* bare Ir(111), ordered monolayer of the carboxylic acid C12H25NO2 (R-COOH → RCOO* + ½ H2, R = 11-aminoundecyl), 5.24 molecules per nm², 1 per cell: optB88-vdW on rev-vdW-DF2 geometries (remark: not checked against measurements; a thicker slab probably binds a little more strongly) reaction energy per molecule (from the uncoated surface and the gas, negative if favourable) -2.10 eV
* Ti_i (within the layer) in free-standing single-layer TiS₃: HSE (remark: a charge is only barely stable) highest stable charge 2 e, lowest stable charge 0.00 e
* the reaction CH3C(C)NC(CH2)NC(CH2)CH2* → CH3C(C)NCCH2* + CH2C(CH2)N* on Al/Cu-terminated η2-CuAl(001) (axes b < c < a): rev-vdW-DF2 C-N distance in the transition state (breaking bond) 2.21 Å, magnitude of the transition state's imaginary frequency (rigid slab) 217 cm-1, net Bader charge on the adsorbate in the transition state -3.63 e, zero-point correction to the forward barrier -0.12 eV
* titanium disilicide (Fddd), nickel atoms randomly occupying titanium lattice sites, 11.9 per 100 lattice sites, or 36% of the Ti sites: r2SCAN on PBEsol geometries rough share of the projected density of states at the Fermi level (on Ti) 51 %, rough share of the projected density of states at the Fermi level (on Si) 23 %, rough share of the projected density of states at the Fermi level (on Ni) 26 %